crystal; symmetry; functional; result; measured
spinel CdCr2O4; Fd-3m; PBEsol; "density ρ 5.887 g/cm^3; mean distance to the closest neighbouring atom 2.016 angstrom; lattice parameter a 8.585 angstrom; mean bond length between the Cd site and its 4 nearest neighbours 2.144 angstrom"; density = 5.79 g/cm³ (cubic, 290 K), a = 8.567 Å (spinel)
Pt2Ir2SiGe3; Pm; PBE; "density ρ 13.28 g/cm^3; mean distance to the closest neighbouring atom 2.472 angstrom; lattice parameter a 5.560 angstrom; b-axis length 3.678 angstrom; lattice constant c 6.240 angstrom; angle β between the conventional lattice vectors a and c 90.17 deg"; -
Al2O2Se; I4/mmm; LDA; "density ρ 4.557 g/cm^3; mean distance to the closest neighbouring atom 2.111 angstrom; lattice parameter a 3.401 angstrom; lattice constant c 10.39 angstrom; mean bond length between the Al site and its 4 nearest neighbours 1.893 angstrom"; -
Sb2S3; C2/m; PBE+D3(BJ); "density ρ 4.733 g/cm^3; mean distance to the closest neighbouring atom 2.514 angstrom; lattice parameter a 14.02 angstrom; b-axis length 3.796 angstrom; lattice constant c 9.005 angstrom; angle β between the conventional lattice vectors a and c 95.66 deg"; Sb2S3 (stibnite, Pnma): density = 4.63 g/cm³ (specific gravity of mineral)